Calculations on a two-dimensional structure of SnTiS4 (cell parameters taken from ZrSnS4) with HSEsol yield an ionization energy of 7.22 eV. With HSEsol, we obtain for a two-dimensional structure of WSSe (remark: doubtful) an ionization energy of 6.25 eV. With DFT-LDA, we obtain for a two-dimensional structure of ScInSe3 (remark: doubtful) an ionization energy of 6.06 eV. Calculations on a two-dimensional structure of InSe with HSEsol yield an ionization energy of 6.58 eV. Calculations on a sheet of TiS2 with DFT-LDA yield an ionization energy of 6.81 eV. With HSE06@PBE, we obtain for a two-dimensional structure of InTe an ionization energy of 5.79 eV. Calculations on a two-dimensional structure of ordered HfSe0.75S1.25 (in-plane strain: +2.4%, biaxial) with GGA-PBEsol yield an ionization energy of 6.05 eV. With GGA-PBEsol, we obtain for a two-dimensional structure of PtSe2 (uniaxially strained in-plane by +1.2%, normal to a shortest lattice vector) an ionization energy of 5.71 eV. With HSE03, we obtain for a two-dimensional structure of ordered Hf0.5Zr0.5SSe (in-plane strain: +1%, biaxial) an ionization energy of 6.31 eV. Calculations on a sheet of MoSe2 with RPBE yield an ionization energy of 5.24 eV. Calculations on a two-dimensional structure of TiSSe (cell parameters taken from SnSSe) with GGA-PBEsol (remark: doubtful) yield an ionization energy of 5.70 eV. With GGA-PBEsol, we obtain for a two-dimensional structure of ordered InSe0.5S0.5 (εyy = +4%, other strain components zero, y in-plane and ⊥ shortest lattice vector) an ionization energy of 6.05 eV.